Computed values

At the r²SCAN+rVV10 level, a surface Si atom (bonded to 3 O, and to O of the adsorbate; 3.0 Å below the adsorbate-free surface's top heavy atom) beside reacted butanal (inserted into a surface Si-O bond) on dried non-crystalline SiO₂ with strained, surface-exposed Si and free OH at an areal density of 1.4 nm⁻² (surface coverage 0.69 nm⁻²) (remark: one small patch, and a learned potential made the glass; the surface is metastable, as it has a lower form; other products may be lower) shows a shortest Si–O bond length of 1.62 Å, a Si-O bond length (max) of 1.63 Å and a silicon–oxygen bond distance to the adsorbate of 1.63 Å.
According to HSE, a Ptᵢ center in 4H-CSi (lowest-energy configuration for each charge state) (remark: not checked against measurements) has a trace of the relaxation volume tensor for q = +1, EF at the VBM of 21.0 Å³, a ΔV_rel (q = +1, EF = EC) of 21.4 Å³, a ∂E^f/∂ε_biax, (001) plane, tensile ε > 0, q = +1, EF = VBM of -648 meV/%, a strain derivative of the defect formation energy for uniaxial stress along [100] (tensile strain positive), charge state +1, EF at the VBM, minimum over defect orientations of -281 meV/% and a formation energy change per unit tensile strain under [100] uniaxial stress, highest value over orientations, q = +1, EF at the valence band maximum of -212 meV/%.
At the r²SCAN+rVV10 level, the band of the rock of SiH2 bonded to two Si (mixed with the rock of GeH2 bonded to two Si; one mode per cell) at the reacting site before the step H* + H* → H2(g) (with one atom from each of two neighbouring top atoms that aren't dimerised (SiH-H and GeH-H); each site atom also has an outer H) on H-capped (001) face of silicon with 2×1 periodicity (2.4 nm² supercell) (remark: not checked against measurements; this method's intensities are noisy on Si and Ge, and weak ones by twofold or more; less sure, as it couples to atoms that were held) shows an IR band intensity per simulation cell (electric field along the surface normal) of 0.1 km/mol.
At the r²SCAN+rVV10 level, a free-standing (101) film of 5 cation layers cut from tetragonal (P42/nmc) HfO2 (indexed on a 3.6 × 3.6 × 5.2 Å cell, at +1.5% biaxial strain, bare) (remark: not checked against measurements; it may have no barrier to the lower form; only metastable; the k-mesh can miss a band edge) shows an electron affinity measured from the bulk EC to the mean of the two surface vacuum levels of 2.54 eV.
According to ωB97X-D3(BJ), gaseous AlH2Cl⁺ (doublet, cation of: chlorodihydridoaluminium) has an energy of zero-point vibrations of 0.281 eV.
At the ωB97M-V//r²SCAN+rVV10 level, benzotriazole adsorbed on amorphous Al2O3 with 7.2 OH per nm² (1.11 nm² cell) (remark: not checked against measurements; includes a surface proton's move; one patch of a glass that a learned potential made; the slab has a lower form) shows a molecular ΔE_ads (negative for binding) of -1.53 eV.
According to HSE06 ΔSCF on r²SCAN+rVV10 geometries, a C atom (in C2H6N; bonded to 3 H and N, and to La of the surface; C-N 1.45 Å, C-surface La 3.11 Å) of the adsorbed product of the step Hf(NMe2)4 → Hf(NMe2)3* + NMe2* on bare h-La₂O₃(0001) (surface coverage 0.83 nm⁻²) (remark: its lab check passed, but had no case like this; the product may have lower forms; a little less sure, as it converged slowly) has a binding energy Eb of the carbon 1s level with respect to the vacuum level of the surface without adsorbates (calibrated to one measured line) of 290.37 eV.
According to r²SCAN on r²SCAN+rVV10 geometries, a C atom (in C4H10AlO; bonded to H, O and 2 C) of reacted AlMe2(OiPr) (split into C4H10AlO (on Ru) and CH4 (with H from the slab, with no bond to the surface)) on Ru(0001) surface with a monolayer of hydrogen adsorbed at fcc hollow sites (surface coverage 0.99 nm⁻²) (remark: other products may be lower) has a Q_Bader of C (ground state) of 0.55 e, a Q_Bader of C (final state, incl. core-hole charge) of -0.55 e and a change in adsorbate Bader electron population from the ground state to the core-hole state (overestimates electron transfer) of 0.40.